1. TlSc5S8 (C2/m): r2SCAN minimum Sc–S interatomic distance 2.51 Å, minimum Tl–S interatomic distance 3.42 Å
2. monoclinic NiLa₂GeO₆ (C2/m): r2SCAN+U minimum Ge–O interatomic distance 1.89 Å, minimum Ni–O interatomic distance 2.05 Å, minimum La–O interatomic distance 2.40 Å
3. CaNi4P2 (R-3m): r2SCAN minimum Ni–P interatomic distance 2.22 Å, minimum Ca–P interatomic distance 3.03 Å
4. tetragonal titanium rhodium iridium germanide (TiRhIrGe) (I4̄m2): r2SCAN minimum Rh–Ge interatomic distance 2.68 Å, minimum Ti–Ir interatomic distance 2.68 Å, minimum Ti–Rh interatomic distance 2.68 Å
5. monoclinic Y₂Pr₂BBr₅ (C2/m): r2SCAN+rVV10 minimum Y–B interatomic distance 2.52 Å, minimum Pr–B interatomic distance 2.71 Å, minimum Y–Br interatomic distance 2.88 Å, minimum Pr–Br interatomic distance 3.03 Å
6. triclinic LaNCl₃ (P1̄): r2SCAN+rVV10 dNN(N–N) 1.09 Å, minimum La–Cl interatomic distance 2.79 Å
7. ZrVNi (Imma): r2SCAN dNN(V–V) 2.43 Å, minimum V–Ni interatomic distance 2.55 Å, minimum Zr–Ni interatomic distance 2.89 Å
8. tetragonal thallium zirconium tantalum oxide (TlZrTaO₆) (P4₂nm): r2SCAN minimum Ta–O interatomic distance 1.99 Å, minimum Zr–O interatomic distance 2.09 Å, minimum Tl–O interatomic distance 2.21 Å
9. V4AuC2Sb (P-6m2): r2SCAN minimum V–C interatomic distance 2.03 Å, minimum V–Sb interatomic distance 2.80 Å, minimum V–Au interatomic distance 2.81 Å
10. orthorhombic lanthanum magnesium zinc telluride (La₂MgZnTe₅) (Cmc2₁): r2SCAN+rVV10 minimum Zn–Te interatomic distance 2.60 Å, minimum Mg–Te interatomic distance 2.89 Å, minimum La–Te interatomic distance 3.24 Å
11. rhombohedral lead mercury neptunium oxide (Pb₂HgNpO₆) (R3): r2SCAN minimum Np–O interatomic distance 2.07 Å, minimum Hg–O interatomic distance 2.30 Å, minimum Pb–O interatomic distance 2.55 Å
12. monoclinic strontium iron fluoride (SrFe₂F₆) (C2/m): r2SCAN+U minimum Fe–F interatomic distance 1.97 Å, minimum Sr–F interatomic distance 2.43 Å
13. orthorhombic calcium zirconium nitride (CaZr₄N₅) (Immm): r2SCAN minimum Zr–N interatomic distance 2.24 Å, minimum Ca–N interatomic distance 2.31 Å
14. monoclinic nickel rhodium antimonide (NiRhSb₆) (C2/m): r2SCAN+rVV10 minimum Ni–Sb interatomic distance 2.56 Å, minimum Rh–Sb interatomic distance 2.61 Å
15. monoclinic cesium cerium chromium selenide (Cs₂Ce₂CrSe₆) (C2/m): r2SCAN+rVV10 minimum Cr–Se interatomic distance 2.62 Å, minimum Ce–Se interatomic distance 2.90 Å, minimum Cs–Se interatomic distance 3.56 Å
16. tetragonal Ti-Fe-Au compound Ti₂FeAu (P4/mmm): r2SCAN minimum Ti–Fe interatomic distance 2.60 Å, minimum Ti–Au interatomic distance 2.83 Å